[r2SCAN+D4] Ra4Hg4As (radium mercury arsenide) (P-3m1, trigonal): E_form = -0.60 eV/atom
[r2SCAN] LuWN3 (lutetium tungsten nitride) (P2_1/m, monoclinic): E_form = -1.18 eV/atom
[r2SCAN] Ru16Si16H (I4/mmm, tetragonal), spin-unpolarized: E_form = -0.56 eV/atom
[r2SCAN] V3AuC2 (vanadium gold carbide) (P-3m1, trigonal): E_form = -0.51 eV/atom
[HSE06] SrTa4O11 (strontium tantalum oxide) (P6_322, hexagonal): E_form = -3.06 eV/atom
[PBEsol] SrRuSi (strontium ruthenium silicide) (P4/nmm, tetragonal): E_form = -0.59 eV/atom
[rev-vdW-DF2] galena (PbS) (Fm-3m, cubic): E_form = -0.60 eV/atom [measured: formation enthalpy -100 kJ/mol (298 K)]
[r2SCAN] Hf5W2C6O2 (R-3m, rhombohedral): E_form = -1.25 eV/atom
[r2SCAN+rVV10] Li2FeO4 (lithium iron oxide) (Fd-3m, cubic): E_form = -1.55 eV/atom
[r2SCAN] RhSF (P4_2/mmc, tetragonal): E_form = -1.07 eV/atom
[r2SCAN] Zr5Al13Ge2 (zirconium aluminum germanide) (Immm, orthorhombic): E_form = -0.51 eV/atom
[r2SCAN] Ba2TiNbO6 (barium titanium niobium oxide) (Fm-3m, cubic): E_form = -3.28 eV/atom
[r2SCAN] TiVB2C (R-3m, rhombohedral): E_form = -0.88 eV/atom
[r2SCAN+rVV10] Cs2Cu2TiGeO6 (Cm, monoclinic): E_form = -1.93 eV/atom
[r2SCAN] GePoO4 (I4_1/amd, tetragonal): E_form = -1.42 eV/atom
[HSE06+D3] Cd6(SH)S5Cl (P21/m): E_form = -0.73 eV/atom
[r2SCAN] Ag5Ga6O12 (P-3m1): E_form = -1.41 eV/atom
[r2SCAN+rVV10] LaSiTe3 (P21/c): E_form = -1.02 eV/atom
[r2SCAN] Hf7Ta5N18 (hafnium tantalum nitride) (P3, trigonal): E_form = -1.49 eV/atom
[r2SCAN] Ti2VMo2Rh3C4 (P6_3/mmc, hexagonal): E_form = -0.46 eV/atom
[HSE06] RbAc2GaSe5 (rubidium actinium gallium selenide) (I4/mcm, tetragonal): E_form = -1.72 eV/atom
[r2SCANh] Y11Ga20AlO48 (yttrium gallium aluminum oxide) (C2, monoclinic): E_form = -2.80 eV/atom
[r2SCAN] La3NTe3 (Pnma, orthorhombic): E_form = -1.87 eV/atom
[r2SCAN] SrTi2Al20 (Fd-3m): E_form = -0.19 eV/atom